Formula & Case & Theory & Remark & Electron affinity [eV] \\
\hline
calcium iodide & 2D slab & HSE06@PBE & - & 2.17 \\
BiSb5Se9 & sheet & WC & - & 4.97 \\
Sn3S4Se2 & sheet, +1% biaxial strain in its plane & HSE06@PBE & doubtful & 4.88 \\
SnBiSbSe4 & sheet & LDA & - & 5.33 \\
Sb1 Sc1 Se1 Te2 & 2D slab, cell parameters taken from AsSbSeTe$_2$ & rSCAN & - & 4.25 \\
tungsten diselenide & 2D slab & r2SCAN & - & 3.47 \\
Bi1 Sc1 Se2 Te1 & 2D slab & r²SCAN+D3(BJ) & doubtful & 4.01 \\
cuprous bromide & 2D slab & revTPSS & - & 3.50 \\